DFT results

* Zr2TiPtSi4 (Pm), neutral Zr vacancy (15-fold site), 32-atom cell: DFT (r2SCAN) near-Fermi-level density of states (DOS, window half-width ≈ 0.4 eV) 0.486 states/eV per atom
* Pt4NiCuAl9 (P1), neutral Va_Pt (site 4 of 4), supercell size: 45 atoms: DFT (PBEsol) near-Fermi-level density of states (DOS, window half-width ≈ 0.4 eV) 0.447 states/eV per atom